Simulation summary

## amorphous InGaZnO4 with a low mass density of 4.75 g cm⁻³, O atom (bonded to 1 In and 2 Ga; 3.48 Å from the defect) at interstitial H (charge -1; as a hydroxyl; nearest metals Ga at 2.4 Å, In at 2.5 Å, In at 2.6 Å, In at 2.8 Å and Ga at 3.0 Å)
DFT-r2SCAN results
remark: not checked against measurements; a learned potential made the glass; it may ionize in a larger cell; metals trap two of the electrons, and in HSE06 such forms are almost never as stable as charge +1; without the cell's charged background, about 0.2 eV higher per unit of positive charge; with the core hole its sign may differ
O 1s binding energy shift without final-state effects, relative to the O average in the defect-free film: -0.06 eV
O 1s BE shift (initial state only, same atom, defective minus pristine): -0.17 eV

## Ru(0001) surface with a 1/4 ML p(2×2) oxygen adlayer in hcp hollow sites, C atom (in C3H9Si; bonded to 3 H and Si; one of 3 alike) of reacted SiMe3Cl (split into C3H9Si (on O) and Cl (on Ru)), coverage 0.99 per nm²
r2SCAN ΔSCF on r2SCAN+rVV10 geometries results
remark: not checked against measurements; other products may be lower
C 1s core-level shift relative to C bonded to 3 H and Si in gas-phase SiMe3Cl (adsorbate-free surface's work function added): -1.11 eV
initial-state part of the C 1s shift (relative to C bonded to 3 H and Si in gaseous SiMe3Cl, after adding the adsorbate-free surface's work function): 0.43 eV
final-state (screening) part of the C 1s shift (relative to C bonded to 3 H and Si in gaseous SiMe3Cl, after adding the adsorbate-free surface's work function): -1.54 eV

## hydroxylated α-cristobalite SiO2(101) (single silanols, 4.9 OH/nm²), surface O atom (bonded to H and Si, and to Hf of the adsorbate; level with the adsorbate-free surface's top heavy atom) beside the adsorbed product of the step O-H* + Hf(OiPr)4 → O-Hf(OiPr)3* + iPrOH, coverage 0.61 per nm²
PBEsol ΔSCF on r2SCAN+rVV10 geometries results
remark: its lab check passed, but had no case like this; the product may have lower forms
O 1s XPS binding energy referred to the vacuum level of the surface before adsorption and calibrated to a single measured peak: 539.19 eV
O 1s BE shift from the substrate signal: 1.25 eV

## Mn_3 on clean AlN(10-10), unreacted with the surface
DFT-PBEsol results
remark: the same calculation in r2SCAN+rVV10 missed its lab check; the heaped form may be barely stable, or a saddle; the flat form isn't level
energy of the heaped or upright form less the flat-lying form: 0.48 eV

## amorphous HfO2 with 6.7 OH per nm², reaction Hf(NMe2)4 → HfC8H24N4(H)* (in which the surface's O-H bond parts, with what it took from the surface in brackets; Hf(NMe2)4 = tetrakis(dimethylamido)hafnium) at a full inhibitor layer of pivalic acid (bound by tBuCOOH + OH* → C5H9O2* + H2O; 3.3 per nm²), 1.19 nm² cell, gas at 10 Pa
transition-state theory on r2SCAN+rVV10 results
remark: not checked against measurements; an unconfirmed saddle; one patch of a glass that a learned potential made; with estimated vibrations
log10 of the pre-exponential factor for the reaction from the adsorbed state in s⁻¹ at 250 °C: 9.9
lg(k/s⁻¹) for the reaction starting from the adsorbed state, 250 °C: -6.1

## gaseous MoCl4(NMe2)⁻, triplet, anion of: tetrachloro(dimethylamido)molybdenum
ωB97X-D3(BJ) results
net atomic charge of molybdenum in the Hirshfeld scheme: 0.56 e
lowest net atomic charge on Cl from Hirshfeld population analysis: -0.38 e
Hirshfeld charge of the most positive chlorine atom: -0.34 e
Hirshfeld group charge q(NMe₂): -0.11 e
integrated spin density on the Mo atom (Hirshfeld partitioning): 1.68
minimum Hirshfeld spin population on any Cl atom: 0.07

## Y–O bond cleavage in Y(OH)2(H2O)-OY(OH)2(H2O) (a cluster model of Y2O3) by H3PO4 in aqueous solution, 3 further explicit waters, etchant at 1 mol/L, a path on which the metal first binds the new group
ωB97M-V/SMD//B3LYP-D4 results
remark: this method missed its lab check; in ωB97M-V/SMD it lies below a neighboring minimum, so is no barrier from that side; includes the metal's uptake of water; the metal may hold too few waters; forms with a further bridge, which can be much lower, were left out
TS2 free energy referenced to the free reactants (H-transfer step, T = 25 °C): -142.8 kJ/mol

## Hf0.5Zr0.5O2 + 3.12 at.% Ca (cation basis), orthorhombic Pbca, antipolar, with 1.56% of O sites empty to balance the dopant charge, clamped to the polar phase's (001) plane at -3% biaxial strain, in its own lowest orientation, one quasi-random Zr16Hf15CaO63 cell
DFT-PBEsol results
remark: not checked against measurements
shortest pseudocubic lattice parameter: 4.888 Å
second-longest pseudocubic lattice parameter: 5.088 Å
maximum pseudocubic lattice parameter: 5.289 Å

## amorphous Ga-Zn-O with Ga:Zn = 1:2, O atom (bonded to 1 Ga and 2 Zn at 1.86 to 2.00 Å), defect-free, quenched sample 2
DFT-r2SCAN results
remark: such values missed their lab check; a learned potential made the glass; the sign means little, as η is near 1
¹⁷O QCC (C_Q): 4.58 MHz
η_Q: 0.90

## clean (010) face of orthorhombic NiSi (Pnma, shortest axis b), Si atom (bonded to H and 3 Cl, and to Si of the surface) of intact adsorbed SiHCl3, coverage 0.89 per nm²
RPBE ΔSCF on r2SCAN+rVV10 geometries results
remark: its lab check passed, but had no case like this; the thin slab distorts; the surface is metastable, as it has a lower form; at best metastable, as a reacted form is lower
binding energy E_b of the silicon 2p3/2 level with respect to the Fermi energy after calibration to one experimental line: 101.21 eV
Si 2p3/2 BE shift from the substrate signal: 1.54 eV

## beta-Si3N4, Ge_N, charge +3, on the N site with 3 Si at 1.73 to 1.74 Å
DFT-r2SCAN results
remark: the vacancy's electrons may be shared out unevenly
Bader charge on a single N atom at 3.3 Å from the defect centre: -2.33 e
Bader charge on a single N atom at 3.5 Å from the defect centre: -2.32 e
average partial charge from Bader analysis of 2 silicon atoms 3.5 Å away from the defect center: 3.10 e
average partial charge from Bader analysis of 2 nitrogen atoms 3.6 Å away from the defect center: -2.31 e
Bader charge on a single N atom at 4.4 Å from the defect centre: -2.36 e

## the gas-phase reaction TaF4(NMe2) → TaHF4 + MeN=CH2
r2SCAN-D4//PBE0-D3(BJ) results
remark: not checked against measurements; the saddle lies below the separated products
ΔH^‡(298 K), single step: 182.8 kJ/mol

## C (Fd-3m), W on C's site, neutral, 2 unpaired electrons, 1e20 defects/cm³
HSE06 (partly with r2SCAN force constants) + T-matrix and Boltzmann transport results
remark: the same calculation in r2SCAN missed its lab check; leaves out scattering by the defect's spin or reorientation; from a small supercell, whose images affect the defect strongly
reduction in lattice thermal conductivity at 300 K: 84 %
added lattice thermal resistivity Δ(1/κ_L) at 300 K: 1.9 m K/kW

## gas-phase reaction Ru(acac)2(cod) + H2 → RuH(acac)(cod) + Hacac, acac: acetylacetonato, cod: 1,5-cyclooctadiene
transition-state theory on ωB97M(2)//ωB97M-V results
remark: not checked against measurements; oxidative addition wasn't searched
log10 k_eff (s⁻¹) per molecule at 100 Pa co-reactant pressure and 200 °C: -6.7
log10 k_eff (s⁻¹) per molecule at 100 Pa co-reactant pressure and 300 °C: -4.8
log10 k_eff (s⁻¹) per molecule at 100 Pa co-reactant pressure and 400 °C: -3.5

## clean Si(100)-p(2×2) with buckled dimers, Si atom (in Cl2HSi; bonded to H and 2 Cl, and to Si of the surface) of reacted SiHCl3 (split into Cl2HSi (on Si) and Cl (on Si)), coverage 0.85 per nm²
r2SCAN ΔSCF on r2SCAN+rVV10 geometries results
remark: its lab check passed, but had no case like this; other products may be lower
Si 2p3/2 XPS binding energy referred to the vacuum level of the surface before adsorption and calibrated to a single measured peak: 106.77 eV
Si 2p3/2 BE shift from the substrate signal: 2.52 eV
Si 2p3/2 BE shift from the substrate line (initial-state part only): 1.51 eV
final-state contribution to the Si 2p3/2 core-level shift relative to the substrate peak: 1.01 eV

## amorphous WO3 with 4.1 OH per nm² (a model of tungsten's native oxide), reaction MoCl5 → MoCl4* + Cl*, 1.46 nm² cell, gas at 10 Pa
transition-state theory on optB88-vdW//r2SCAN+rVV10 results
remark: r2SCAN+rVV10 missed its lab check on sticking probabilities; one patch of a glass that a learned potential made; the saddle may be that of another motion; with estimated vibrations
lg(k/s⁻¹) for the reaction starting from the adsorbed state, 250 °C: 7.6

## solution-phase equilibrium [MoO2(C2O4)(OH)(H2O)]⁻ ⇄ [MoO3(C2O4)(H2O)]²⁻ + H⁺ (solvent: water), ligand, in any protonation state: oxalate
PBE0-D3(BJ)/SMD//B3LYP-D4 with 12 explicit outer waters results
remark: the same calculation in ωB97M-V/SMD missed its lab check; the method's mean absolute error on like measurements is 2.2 log units
ionisation constant pKa at 25 °C: 1.7

## clean C54-TiSi2(001) surface, reaction Hf(NEtMe)4 → C12H31HfN4* + H* (by C-H scission, with further changes of bonds; Hf(NEtMe)4 = tetrakis(ethylmethylamido)hafnium), 1.57 nm² cell
rev-vdW-DF2//r2SCAN+rVV10 results
remark: r2SCAN+rVV10 missed its lab check on barriers; includes a rearrangement of the surface; other bonds change too; the slab has a lower form
transition-state energy relative to the adsorbed state: 1.08 eV

## (001)-(2×1) surface of Si with a Ge surface layer one atom thick, clean away from the reaction site, reaction PH* → P* + H* (decomposition of an adsorbed fragment; the group's H moves to a surface Ge atom that is bonded to its site) bridging neighbouring atoms of two dimers in one row (Ge and Ge), 2.36 nm² cell
HSE06-D3(BJ)//r2SCAN+rVV10 results
remark: r2SCAN+rVV10 missed its lab check on barriers; other bonds change too; the path was followed in a higher electronic state; the surface rearranged as it relaxed
activation energy from the start of the reaction path: 1.44 eV
reverse reaction barrier: 0.76 eV

## Mo/Mo via interface, bcc (110) on both sides, with 3.6 F atoms/nm² at the interface, listed from the bottom up, close-packed rows parallel
r2SCAN + Landauer transport results
remark: this method missed its lab check on sharp joins of pure metals; an idealized interface
specific resistance (resistance × area): 0.384 fΩ m²
mean electron reflectance: 30.7 %
areal Landauer conductance: 0.8008 ×10¹⁵ S/m²

## electron-induced cleavage of a free Rh(CO)(PH3) molecule into neutral Rh(PH3), the CO⁺ fragment ion and 2 outgoing electrons
r2SCAN-D4//ωB97X-D3(BJ) results
remark: not checked against measurements
thermochemical threshold at 0 K: 15.86 eV

## unsupported 6-cation-layer Hf0.5Zr0.5O2 (100) slab cleaved from the monoclinic P21/c phase, Hf and Zr in alternate planes, with 1 HCl taken up on each face per 27 Å² cell
r2SCAN+rVV10 results
remark: the same calculation in HSE06 missed its lab check; sensitive to the arrangement of H; the k-mesh can miss a band edge
bulk-based ionization potential (IP) of the surface with higher E_vac: 8.71 eV
IE from the bulk valence band edge (lower-E_vac face): 8.68 eV

## a-Si:H (10% H, H12Si108 cell), reaction Si-Si + NH3 → Si-NH2 + H-Si of one molecule with one Si-Si bond, lowest found in a search over such bonds
rev-vdW-DF2 on r2SCAN+rVV10 geometries results
remark: the same calculation in r2SCAN+rVV10 missed its lab check on reaction energies; a learned potential made the glass; some cells of the glass have a lower form; the energy may include a settling of the glass
reaction energy ΔE referenced to the isolated molecule and the bare glass, negative if favorable: -1.41 eV

## gaseous HfCl4(NHMe2)⁻, doublet, anion of: tetrachloro(dimethylamine)hafnium
ωB97X-D3(BJ) results
shortest centre–ligand Hf–Cl bond distance: 2.422 Å
maximum centre-to-ligand Hf–Cl distance: 2.490 Å
d(Hf–N): 2.440 Å
min ∠Cl-Hf-Cl: 93 deg
widest angle at hafnium between two Hf–Cl bonds: 153 deg
smallest Cl–Hf–N bond angle: 78 deg

## isolated Na atom on suspended graphene with a 555-777 reconstructed double vacancy, where it lands
r2SCAN+rVV10 results
remark: this method missed its lab check
vertical distance from the sheet midplane: 2.05 Å

## (10-13)[1-210] symmetric tilt grain boundary in AlB2-type TiB2
DFT-r2SCAN results
largest interstitial site radius, taken to the nearest atomic centre rather than the atom's surface: 1.94 Å

## alpha-SnO (#129), Rh_Sn
DD-RSH-CAM results
Rh–O nearest-neighbour bond length for charge 0: 1.97 Å
displacement of Rh from the lattice site in charge state 0: 0.77 Å
Rh–O nearest-neighbour bond length for charge -1: 2.05 Å
displacement of Rh from the lattice site in charge state -1: 0.90 Å

## dissociation of SiHFI into SiHI and F in the gas phase
B2GP-PLYP-D3(BJ)//ωB97X-D3(BJ) results
remark: not checked against measurements
dissociation energy at 0 K: 5.07 eV

## bilayer of H-WSTe (Te-W-S from the bottom) on MoSe2 sliding from AbA BaB to AbA CbC stacking, sites lettered from the bottom, anions in capitals, strained to a common lattice
DFT (LDA) results
remark: not checked against measurements
lattice constant: 3.272 Å
change in the electrostatic potential jump, upper minus lower vacuum: 7.5 mV
switchable out-of-plane polarization P_2D (half the absolute change in dipole per area): 0.033 pC/m
energy barrier for sliding out of AbA BaB stacking: 55.54 meV per unit cell
barrier height per area ΔE/A for sliding out of AbA BaB stacking: 5.990 meV Å⁻²
sliding energy barrier from AbA CbC stacking: 0.42 meV per unit cell

## BAs (#216), 60° perfect dislocation, Burgers vector 1/2⟨110⟩, line along ⟨110⟩, glide plane (111), core structure: glide set, with a 5/7 ring and a single period, dipole array with cores 17 Å apart
DFT-r2SCAN results
remark: not checked against measurements; the cell has little or no gap, so it may not be converged
minimum bond angle at the As core: 86 deg
max. bond angle, As dislocation core: 137 deg

## gaseous NbF5(PH3), name: pentafluoro(phosphine)niobium
binary-encounter-Bethe (BEB) theory on Hartree-Fock orbitals with an ωB97M-V threshold results
remark: not checked against measurements; Hartree-Fock's electronic state may differ from DFT's
total cross section for ionization by electron impact at 12 eV: 0.0163 Å²
total cross section for ionization by electron impact at 15 eV: 0.312 Å²
total cross section for ionization by electron impact at 20 eV: 1.58 Å²
total cross section for ionization by electron impact at 30 eV: 5.36 Å²
total cross section for ionization by electron impact at 50 eV: 9.27 Å²
total cross section for ionization by electron impact at 70 eV: 10.9 Å²

## ZrO2 + 6.25 at.% Al (cation basis), orthorhombic Pbca, antipolar, with 1.56% of O sites empty to balance the dopant charge, clamped to the polar phase's (001) plane at +3% biaxial strain, in its own lowest orientation, one quasi-random Zr30Al2O63 cell
DFT (LDA) results
remark: not checked against measurements
shortest pseudocubic lattice parameter: 4.845 Å
second-longest pseudocubic lattice parameter: 5.150 Å
maximum pseudocubic lattice parameter: 5.345 Å